Calculated properties

GGA-PBEsol gives AlIn2F9 (P-3m1) a mean atomic volume of 15.6 A^3/atom. PBE+D3(BJ) predicts that the (11-20) face of cesium hexafluorostannate (Cs2SnF6) (P-3m1) (9.4 Å thick) has an ionization energy of 7.72 eV. GGA-PBEsol gives neutral V_Ta in NbO5Ta (P2/m) (periodic cell with 28 atoms) (remark: doubtful) a total spin moment ms of the cell of 2.999 μB and a max. atomic spin moment ms of 1.231 μB. AM05 gives Au_Mg in MgO4SiZn (Imma) (substitution level 1/4) (remark: doubtful: the moment doesn't fit the electron count, so bands are partly filled on this k-mesh) a total spin moment ms of the cell of 0.501 μB and a max. atomic spin moment ms of 0.197 μB.